DFT results

Calculations on an H atom (of a hydroxyl; nearest O at 0.974 and 2.11 Å; its O has Zn at 2.01 Å (which has 4 O), Zn at 2.08 Å (4 O), Zn at 2.14 Å (5 O)) at interstitial H (charge +1; as a hydroxyl; nearest metals Zn at 2.5 Å, Zn at 2.5 Å, Zn at 2.5 Å, Zn at 2.6 Å and Zn at 2.8 Å) in amorphous indium gallium zinc oxide with an atomic ratio of In:Ga:Zn = 5:1:6 with LAK on r2SCAN geometries (remark: such values missed their lab check, which had only other elements; a learned potential made the glass; includes a lasting rearrangement of the glass) yield a ²H quadrupole coupling constant C_Q of 0.273 MHz and an EFG tensor asymmetry of 0.01. With RPBE//r2SCAN+rVV10, we obtain for the ligand transfer O* + PF5 → O-PF4* + F*, which hands F to a top Mg atom (originally bonded to 5 O) on bare MgO(100) surface (1.41 nm² cell) (remark: not checked against measurements; a higher saddle may lie on the way; a lower path may exist; the saddle covers only part of the step; the saddle may be that of another motion) a reaction barrier with respect to the adsorbed reactant of 1.92 eV and a transition-state energy vs. reactants at infinite separation of 0.43 eV. With r2SCAN-D4//ωB97X-D3(BJ), we obtain for the gas-phase dissociative electron attachment e⁻ + CrCp(CO)(NO) → CrCp(NO)⁻ + CO (remark: not checked against measurements) a thermochemical onset at 0 K of 0.37 eV. With r2SCAN with semicore states, we obtain for an O atom (bonded to 1 In, 1 Ga and 1 Zn at 1.82 to 2.11 Å) in amorphous indium gallium zinc oxide with an atomic ratio of In:Ga:Zn = 1:1:2 (defect-free, quenched sample 7) (remark: such values missed their lab check; a learned potential made the glass) a ¹⁷O quadrupole coupling C_Q (eQV_zz/h) of 4.76 MHz. Calculations on the band of the Hf-O stretch of O bonded to Hf and Si (the higher in wavenumber of 2 such; one mode per cell) at the reacting site after the step O-H* + SiH3(NSi2H6) → O-SiH3* + disilazane on hydroxylated monoclinic HfO2(-111) with terminal and bridging OH densities of 2.3 and 2.3 nm⁻² respectively (1.3 nm² cell) with rev-vdW-DF2 (remark: such values missed their lab check in r2SCAN+rVV10; the product may have lower forms) yield a harmonic vibrational frequency of 593 cm^-1. Calculations on an O atom (in C6O5W; bonded to C, and to Ga of the surface; O-C 1.27 Å, O-surface Ga 2.03 Å) of reacted W(CO)6 (split into C6O5W (on Ga and N) and O (on Ga)) on bare GaN(10-10) surface (coverage 1.01 per nm²) with HSE06 ΔSCF on r2SCAN+rVV10 geometries (remark: its lab check passed, but had no case like this; other products may be lower) yield an O 1s core ionization energy (relative to the vacuum level of the surface with no adsorbate, calibrated using one experimental peak) of 536.65 eV. With r2SCAN+rVV10, we obtain for ZrCl4 adsorbed on bare Cu(110) (coverage 0.93 per nm², intact) a minimum Zr-Cu distance between adsorbate Zr and surface Cu of 2.76 Å, a minimum Cl-Cu distance between adsorbate Cl and surface Cu of 2.31 Å and a largest adsorption-induced change in Zr-Cl bond length of 0.181 Å. Calculations on Ta(N(CH3)2)5 + BH3 → TaH(N(CH3)2)4 + BH2N(CH3)2 (gas phase) with PBE0-D3(BJ)//ωB97X-D3(BJ) (remark: not checked against measurements) yield a ΔH_rxn at 298 K of -109.2 kJ/mol. With r2SCAN, we obtain for the oxygen vacancy with added NH near the interface of orthorhombic HfO2(100) on amorphous SiO2 (0.7 Å into the orthorhombic HfO2 from interface 1) (remark: one site in one model; the passivant doesn't stay bonded at the defect; its depth differs with its charge; the same calculation in HSE06 missed its lab check) an ε(+4/+2) above the valence band of orthorhombic-phase HfO2 of 1.29 eV and an ε(+2/0) above the valence band of orthorhombic-phase HfO2 of 1.53 eV. With DD-r2SCAN, we obtain for the v_O–Ca_Zr pair in monoclinic ZrO2 (in its lowest form at each charge) (remark: not checked against measurements) a lowest principal elastic dipole moment at charge 0 (positive sign: defect expands the lattice) of 5.5 eV, an intermediate eigenvalue of the elastic dipole tensor in charge state 0 (positive for lattice expansion) of 6.5 eV and a largest eigenvalue of the defect force-dipole tensor at charge 0 (positive when the defect expands the lattice) of 7.3 eV. With PBEsol ΔSCF on r2SCAN+rVV10 geometries, we obtain for a Cl atom (bonded to Zr) of intact adsorbed ZrCl4 on pristine (101) facet of anatase TiO2 (coverage 0.86 per nm²) (remark: its lab check passed, but had no case like this) a Cl 2p3/2 core ionization energy (relative to the vacuum level of the surface with no adsorbate, calibrated using one experimental peak) of 203.49 eV. Calculations on perovskite SrZrO3 with 1 La for Sr and 1 Na for Sr in 8 formula units (lowest arrangement found, stress-free, space group Pm, pseudocubic axes a ≤ b ≤ c) with PBEsol (remark: not checked against measurements) yield a unit cell parameter a of 4.078 Å, a b of 4.079 Å, a unit-cell dimension c of 4.085 Å, a volume per f.u. of 67.94 Å³, a ⟨B–X–B⟩ angle (B = octahedral cation, X = bridging anion) of 153.9 deg and a maximum deviation of the cell angles from 90° of 0.7 deg. Calculations on a freestanding (112)-oriented tetragonal Hf0.5Zr0.5O2 (P42/nmc) thin film with a thickness of 8 cation layers (indexed on a 3.6 × 3.6 × 5.2 Å cell, Hf and Zr in alternate planes, with 1 HCl taken up on each face per 37 Å² cell) with r2SCAN+rVV10 (remark: not checked against measurements; it may have no barrier to the lower form; rough, as the bare film leaves this phase; only metastable) yield an adsorption energy per HCl relative to the bare film (negative if favorable) of -2.245 eV. With HSE06-D3(BJ)//r2SCAN+rVV10, we obtain for the reaction Pb(C2H5)2* → Pb vacancy + Pb(C2H5)2(g) at a top Pb atom (originally bonded to 7 F) on β-PbF2(111) surface (1.35 nm² cell) (remark: not checked against measurements; a state may be metastable; includes a rearrangement of the surface; may include a rearrangement of the surface; the vacancy's form may be peculiar to r2SCAN+rVV10) a ΔE_des of the etch product of 1.56 eV. With r2SCAN ΔSCF on HSE06 geometries, we obtain for an Al atom (bonded to 3 O at 1.72 to 1.97 Å and 1 Al at 2.57 Å; 2.6 Å from the defect's centre; 0.7 Å into the amorphous Al2O3 from the interface) at an O vacancy with added H (charge -1; 1.4 Å into the amorphous Al2O3 from the interface) in a stack of a-Al2O3-coated a-SiO2 (remark: atoms' shifts narrowly missed their lab check; one small model of the interface; includes a wider rearrangement of the stack; the frozen core made Al's shifts 12% off in test molecules) an Al 2p chemical shift from the average binding energy in the bulk-like region of the amorphous Al2O3 in the absence of the defect of -1.15 eV. Calculations on random substitution of molybdenum by indium in Mo (Im-3m, #229) (3.0 per 100 lattice sites, atoms at rest, averaged over directions) with r2SCAN + Kubo-Greenwood on PBEsol geometries yield a residual (zero-temperature) resistivity of 21.9 uOhm cm and a concentration-normalised residual resistivity of the defects of 7.3 μΩ cm per % of sites. With r2SCAN+rVV10, we obtain for a C atom (bonded to O and Co, and to Ta of the surface; one of 4 alike) of intact adsorbed dicobalt hexacarbonyl tert-butylacetylene on clean c-TaN(100) with a distorted structure (coverage 0.65 per nm²) (remark: the thin slab distorts; the surface is metastable, as it has a lower form; a lower magnetic state wasn't used; partly dissociated, with a bond stretched by over 18%) a carbon–oxygen bond length of 1.25 Å, a carbon–cobalt bond length of 1.75 Å, a r(C_ads–Ta_surf) of 2.23 Å and a height above the topmost non-hydrogen atom of the adsorbate-free surface of 1.6 Å. Calculations on the point defect Ag_B in Al7BN8 (Cm, #8) (an ordered alloy, with the pure elements as reservoirs) with r2SCAN with HSE06 band edges (remark: not converged with the cell's size; not checked against measurements) yield an E_form (EF at midgap) of 3.46 eV and a q minimizing the formation energy E_f(q) at EF = Eg/2 above the VBM of -2 e. With r2SCAN, we obtain for Ba-Ta co-doped Pbcn Hf0.5Zr0.5O2 (6.25 cat.% Ba, 12.5 cat.% Ta) (stress-free, one quasi-random Hf13Zr13Ta4Ba2O64 cell) (remark: not checked against measurements) a smallest pseudocubic lattice constant of 4.962 Å, an intermediate-length cell edge in the pseudocubic setting of 5.258 Å and a long-axis lattice parameter of the pseudocubic cell of 5.708 Å. Calculations on HfO2:(Sc,Mo) in the polar Pca2₁ phase, on 6.25% and 3.12% of cation sites respectively (stress-free, one quasi-random Hf29Sc2MoO64 cell, lowest unconstrained path found for polarization reversal in 32 formula units) with r2SCAN (remark: not checked against measurements) yield a ferroelectric switching barrier of 62.6 meV per formula unit. With r2SCAN, we obtain for the Al_Si–Al_Si pair in diamond cubic Si (Fd-3m, #227) (net spin 0 μB at charge 0 and 1 μB at charge -1) a generalised configuration coordinate offset ΔQ between the 0 and -1 charge states of 1.20 amu^½ Å and a ΔR_max between charge states 0 and -1 of 0.12 Å. Calculations on the reaction O-H* + SiH2(NMe2)2 → O-SiH2(NMe2)* + HNMe2 (first ligand exchange) on hydroxylated α-Al2O3(0001), with 15.3 bridging OH per nm² (1.37 nm² cell) with r2SCAN+rVV10 (remark: not checked against measurements) yield an E_ads before reaction (negative = bound) of -0.68 eV, an energy of the separated products relative to the separated reactants of -0.62 eV, a net energy change from isolated reactants to isolated products at the most favorable site examined of -0.97 eV, a reaction energy ΔEr before product desorption, referenced to the separated reactants of -1.30 eV and a ΔE_des (gaseous product) of 0.67 eV. Calculations on a Zn atom (bonded to 4 O; 2.97 Å from the defect) at interstitial H (charge -1; as H on metal; nearest metals Zn at 1.8 Å, In at 2.0 Å, Zn at 2.8 Å, Zn at 3.0 Å and In at 3.0 Å) in a-In-Zn-O (cation ratio In:Zn = 1:2) with r2SCAN (remark: not checked against measurements; a learned potential made the glass; usually not the lowest form at this charge; without the cell's charged background, about 0.2 eV higher per unit of positive charge; with the core hole its sign may differ) yield a Zn 1s BE shift (initial state only) vs. mean Zn BE of the defect-free film of 0.34 eV and an initial-state Zn 1s core-level binding energy shift relative to the same atom in the defect-free structure of -0.09 eV. Calculations on the reaction Si-N + CH3OH → Si-OCH3 + H-N of one molecule with one Si-N bond in amorphous Si2N2O (at one 1.72 Å bond picked for a low transition state, with the attacked Si bonded to 1 O and 3 N, and the leaving N to 3 Si at angles of 87° and 122° to the bond) with transition-state theory on r2SCAN+rVV10 (remark: not checked against measurements; a learned potential made the glass; the attacked bond doesn't fully break; no tunnelling or back reaction) yield a log10 of the attempt frequency in s⁻¹ at 25 °C, including the zero-point energy factor of 15.1, a log₁₀ of the elementary-step rate constant in s⁻¹ once the molecule has reached the bond, at 400 °C of 6.2, a decadic logarithm of the rate in s⁻¹, normalised per bond, with the dissolved molecules in equilibrium with 1 bar of gas at 400 °C of -3.6, a log10 of the attempt frequency in s⁻¹ at 400 °C, including the zero-point energy factor of 14.0, a log₁₀ of the elementary-step rate constant in s⁻¹ once the molecule has reached the bond, at 900 °C of 9.2 and a decadic logarithm of the rate in s⁻¹, normalised per bond, with the dissolved molecules in equilibrium with 1 bar of gas at 900 °C of -0.6. With PBEsol + Landauer transport, we obtain for substitutional Cu (Si site) at the (111) twin boundary of NiSi in the MnP structure (0.88 solute atoms per nm²) (remark: the same calculation in r2SCAN missed its lab check on pure metals' clean boundaries; the solute hardly binds there; the solute's site lies off the boundary plane; may not be converged) an excess specific resistance relative to the clean boundary of 0.070 fΩ m², an area-normalized resistance of 1.54 fΩ m², a mean electron reflection probability of 48.9 % and a Landauer conductance per unit cross-sectional area of 0.3173 ×10¹⁵ S/m². With r2SCAN+rVV10, we obtain for S at the coincidence interface of Mo(110) with two sheets of graphene (one solute atom per 1.12 nm², matched at 16:22 surface cells, rotated by 6.2°, graphene strained by -0.1% and -2.6%) (remark: not checked against measurements; an idealized interface, with no sites tried inside the graphene) a free-surface segregation energy from a substitutional site in bulk Mo (negative if bound) (solute on the graphene fracture surface) of 1.02 eV. With PBEsol (partly with r2SCAN force constants) + T-matrix and Boltzmann transport, we obtain for the point defect As_O in corundum-type Ga2O3 (charge +5, As relaxed off the site, like an interstitial beside a vacancy, no free-carrier scattering, 1e20 defects/cm³, averaged over directions) (remark: the same calculation in r2SCAN missed its lab check on dopants that give free carriers; the defect's scattering is probably a little low) a 300 K lattice thermal conductivity with phonon MFPs boundary-limited to 20 nm of 4.13 W/mK, a 300 K lattice thermal conductivity with phonon MFPs boundary-limited to 100 nm of 5.33 W/mK and a 300 K lattice thermal conductivity with phonon MFPs boundary-limited to 1000 nm of 6.90 W/mK. Calculations on a Si vacancy near the interface of SiO2 on the polar faces of 4H-SiC (model 3) (0.6 Å into the 4H-SiC from interface 1, the Si face, (0001), of 4H-SiC against SiO2, at a site bonded to 3 C + 1 O) with TASK (remark: one site in one model; a metastable level in HSE06; includes a wider rearrangement of the stack; the same calculation in HSE06 missed its lab check) yield a Fermi level above the 4H-SiC VBM at which charge states -1 and -2 have equal formation energy of 1.39 eV. With transition-state theory on r2SCAN+rVV10, we obtain for one triplet O2 molecule in a-SiOₓ (x = 1.75, Si40O70 model) (at one cell's bottleneck, in a ring of 7 Si and 7 O atoms, centred 1.99 Å from the nearest atom of the undisturbed glass, closest contact O to O 2.49 Å) (remark: not checked against measurements; the glass is a bond-switching model; the search can miss sites where the gas takes an electron or reacts; uncertain by an order of magnitude or more; a real film may be far more permeable) a log₁₀[P/(mol m⁻¹ s⁻¹ Pa⁻¹)] (that cell, dilute gas, 200 °C) of -23.1, a log₁₀[P/(mol m⁻¹ s⁻¹ Pa⁻¹)] (that cell, dilute gas, 400 °C) of -20.7 and a log₁₀[P/(mol m⁻¹ s⁻¹ Pa⁻¹)] (that cell, dilute gas, 900 °C) of -18.1. Calculations on vacancy-mediated lithium diffusion in TiC (Fm-3m, #225) (on Ti's site, paired with a vacancy of Ti) with r2SCAN yield a Bader charge of Li in the lowest-energy configuration of 0.86 e, a local magnetic moment on Li in the most stable configuration of 0 μ_B, a relaxation volume Ω_rel of the lowest-energy state of -0.2 Å³ and a closest Li-C contact in the lowest-energy structure of 2.13 Å. Calculations on the reaction H2* → 2 H* on Ru(10-15) precovered with 1.2 cymene per nm² (1.69 nm² cell, cymene: p-cymene) with RPBE//rev-vdW-DF2 (remark: the clean surface's value is doubtful; the clean surface's cell may differ in width) yield a ΔEa,app (covered − clean), with gas-phase reference states of -0.13 eV. With rev-vdW-DF2, we obtain for the band of the Si-O stretch of OH bonded to Si (the higher in wavenumber of 2 such; 2 modes per cell) at the reacting site after the step O-H* + Hf(NEtMe)4 → O-Hf(NEtMe)3* + HNEtMe on a-SiO2 with 4.1 surface OH sites per nm² (1.5 nm² cell) (remark: such values missed their lab check in r2SCAN+rVV10; one small patch, and a learned potential made the glass; the product may have lower forms) an intensity-weighted average harmonic wavenumber of 952 cm^-1.